Q: What does ωB97M-V//ωB97X-D3(BJ) give for the gas-phase dissociation Zn(OiPr)⁺ → Zn⁺ + OiPr (remark: not checked against measurements; the ion is at best metastable)?
A: The dissociation energy at 0 K is 2.56 eV.

Task: estimate the ωB97M-V//ωB97X-D3(BJ) result for the gas-phase dissociation Mo(O)Me⁻ → MoMe + O⁻ (remark: not checked against measurements; a ground state's spin is unsure).
Answer: dissociation energy at 0 K 5.59 eV

Q: What does ωB97M-V//ωB97X-D3(BJ) give for the dissociation of gaseous ClO3F⁺ into ClO2F and O⁺ (remark: not checked against measurements)?
A: The dissociation energy at 0 K is 3.01 eV.

Task: estimate the ωB97M-V//ωB97X-D3(BJ) result for the gas-phase dissociation CH2FCF2⁺ → CF2 + CH2F⁺ (parent molecule: 1,1,2-trifluoroethyl radical) (remark: not checked against measurements).
Answer: dissociation energy at 0 K 3.09 eV

Q: What does ωB97M-V//ωB97X-D3(BJ) give for the gas-phase dissociation TaMe2⁺ → TaMe + CH3⁺ (remark: not checked against measurements)?
A: The dissociation energy at 0 K is 6.13 eV.

Q: What does ωB97M-V//ωB97X-D3(BJ) give for the gas-phase dissociation AlMe⁺ → Al + CH3⁺ (remark: not checked against measurements)?
A: The dissociation energy at 0 K is 5.12 eV.

Task: estimate the ωB97M-V//ωB97X-D3(BJ) result for the gas-phase unimolecular decomposition of the BF(OH)2 cation to the BF(OH) cation and neutral OH (remark: not checked against measurements).
Answer: dissociation energy at 0 K 1.71 eV

Q: What does ωB97M-V//ωB97X-D3(BJ) give for the gas-phase dissociation SnMe3(OCH2CF3)⁺ → SnMe2(OCH2CF3) + CH3⁺ (remark: not checked against measurements)?
A: The dissociation energy at 0 K is 3.84 eV.

Task: estimate the ωB97M-V//ωB97X-D3(BJ) result for the gas-phase dissociation TaCl4(OEt)⁺ → TaCl4 + OEt⁺ (rearranged) (remark: not checked against measurements).
Answer: dissociation energy at 0 K 0.53 eV

Q: What does ωB97M-V//ωB97X-D3(BJ) give for the dissociation of gaseous BH(PH3)⁺ into B(PH3) and H⁺ (remark: not checked against measurements; a ground state's spin is unsure)?
A: The dissociation energy at 0 K is 10.34 eV.

Q: What does ωB97M-V//ωB97X-D3(BJ) give for the gas-phase dissociation Nb(NtBu)Cl3⁻ → NbCl3⁻ + NtBu (remark: not checked against measurements)?
A: The dissociation energy at 0 K is 5.07 eV.

Task: estimate the ωB97M-V//ωB97X-D3(BJ) result for the gas-phase dissociation ZnH(SH)⁺ → ZnH + SH⁺ (remark: not checked against measurements).
Answer: dissociation energy at 0 K 4.49 eV